HSE06 gives Li on Ga's site next to interstitial Li in wurtzite GaN in P63mc (charge +1, spin 1, about Cs symmetry, nucleus: Li with 4 N at 1.96 to 2.15 Å, 1 Li at 2.09 Å and 3 Ga at 2.48 to 2.51 Å, part of the defect, 2.0 Å from the atom with the most spin) a p-orbital spin population in the atom's PAW sphere of 0.005 electrons.
HSE06 predicts that Al on Ge's site next to Ga on Ge's site in rutile GeO2 in P42/mnm (charge 0, spin 1, about Cs symmetry, nucleus: O with 2 Ge at 1.86 to 1.88 Å and 1 Al at 1.87 Å, 2.62 Å from the atom with the most spin, mean of 2 alike) has a p-orbital spin population in the atom's PAW sphere of 0.025 electrons.
HSE06 gives a substitutional cobalt impurity at the silicon site in sinoite (Si₂N₂O) (charge +1, spin 3, about C1 symmetry, nucleus: N with 2 Si at 1.75 to 1.76 Å and 1 Co at 1.90 Å, 1.9 Å from the atom with the most spin) a p-orbital spin population in the atom's PAW sphere of 0.523 electrons.
HSE06 gives the complex formed by a substitutional carbon impurity at the aluminum site and a substitutional gallium impurity at the aluminum site in sapphire (Al₂O₃) (charge +3, spin 1, about C1 symmetry, nucleus: O with 3 Al at 1.84 to 2.03 Å, 2.81 Å from the atom with the most spin) a p-orbital spin population in the atom's PAW sphere of 0.591 electrons.